Simulation summary

DFT-PBEsol run on monoclinic Ge2Si3 (space group C2/m), neutral Si vacancy (site 2 of 3), Si-rich environment, 30 atoms per supercell (remark: doubtful) finished: formation energy E_f = 1.95 eV
DFT-r2SCAN run on ZrWAlC (space group P-6m2), neutral N interstitial, 32-atom cell, from the pure elements (remark: doubtful: it includes the strain energy of another functional's geometry) finished: formation energy E_f = -0.98 eV